Calculated properties

DFT (PBEsol) run on tetragonal Cd7Si (P4/mmm), uniaxial strain ε = +0.5% along [001] finished: density of states within about 0.2 eV of the Fermi level = 0.352 states/eV per atom, uniaxial stress, positive in tension = 0.346 GPa
DFT (PBE) run on NiSi2 (Fm-3m), -4.5% uniaxial strain along [001] finished: density of states within about 0.2 eV of the Fermi level = 0.293 states/eV per atom, mean Fermi velocity = 6.744 10⁵ m/s, energy relative to the unstrained cell = 6.390 meV/atom, uniaxial stress, positive in tension = -3.918 GPa
DFT (PBE) run on TaSnSe4, sheet finished: density of states within about 0.2 eV of the Fermi level = 0.408 states/eV per atom
DFT (PBEsol) run on tetragonal SrCoNO2 (P4/mmm) finished: density of states within about 0.2 eV of the Fermi level = 0.718 states/eV per atom, spin polarisation near the Fermi level = -37.16 %, largest spin moment on one atom = 0.360 μB
DFT (PBEsol) run on rhombohedral AuAgAl (R3m) finished: density of states within about 0.2 eV of the Fermi level = 0.275 states/eV per atom
r2SCAN meta-GGA run on Nb3ZrCN3 (Pm), +1.2% biaxial strain in the (001) plane finished: density of states within about 0.2 eV of the Fermi level = 0.392 states/eV per atom
DFT (PBEsol) run on tetragonal Ga3Al (P4/mmm) finished: density of states within about 0.2 eV of the Fermi level = 0.375 states/eV per atom
r2SCAN meta-GGA run on tetragonal LuPb2VO6 (P4/mmm) finished: density of states within about 0.2 eV of the Fermi level = 0.156 states/eV per atom
rev-vdW-DF2 run on RuCo2Si6 (P-3m1), at 5 GPa finished: density of states within about 0.2 eV of the Fermi level = 0.355 states/eV per atom
DFT (PBE) run on cubic La2TiFeO6 (Fm-3m) finished: density of states within about 0.2 eV of the Fermi level = 0.274 states/eV per atom, spin polarisation near the Fermi level = -99.95 %, largest spin moment on one atom = 3.588 μB
rVV10 run on CoPbH3 (Cmcm), +2.4% biaxial strain in the (010) plane finished: density of states within about 0.2 eV of the Fermi level = 0.482 states/eV per atom, energy relative to the unstrained cell = 5.739 meV/atom, mean in-plane stress, positive in tension = 3.120 GPa
GFN1-xTB (tight binding) run on rhombohedral SnSi3Ge4 (R3m), -2.25% isotropic strain within the (0001) plane finished: density of states within about 0.2 eV of the Fermi level = 0.093 states/eV per atom, energy relative to the unstrained cell = 10.98 meV/atom, mean in-plane stress, positive in tension = -3.148 GPa
DFT-LDA run on rhombohedral Ni3SnPbS2 (R-3m), +3% isotropic strain within the (0001) plane finished: density of states within about 0.2 eV of the Fermi level = 0.499 states/eV per atom
DFT-LDA run on tetragonal La2AlRuO6 (P4/mmm), at a pressure of 1.5 GPa finished: density of states within about 0.2 eV of the Fermi level = 0.344 states/eV per atom
DFT-LDA run on Ag6ZnIn (P4/mmm) (remark: doubtful: the k-mesh, or the interpolation on it, may be too coarse) finished: density of states within about 0.2 eV of the Fermi level = 0.299 states/eV per atom
DFT-LDA run on monoclinic Co2NiAl4 (Cm) finished: density of states within about 0.2 eV of the Fermi level = 0.589 states/eV per atom, spin polarisation near the Fermi level = -7.68 %, largest spin moment on one atom = 0.239 μB